r²SCAN predicts that rhombohedral Co2NiPtAl4 (R-3m, no. 166) has a shear modulus of 102 GPa, a Young's modulus of 256 GPa, a Poisson ratio of 0.26, a density of 8.01 g/cm³, a hydrostatic bulk modulus of 177 GPa and a universal anisotropy index of 0.56.
r²SCAN gives tetragonal TaAu5 (P4/mmm, no. 123) a shear modulus of 31.2 GPa, a Young's modulus of 88.2 GPa, a Poisson ratio of 0.41, a density of 18.4 g/cm³, a hydrostatic bulk modulus of 166 GPa and a universal anisotropy index of 0.50.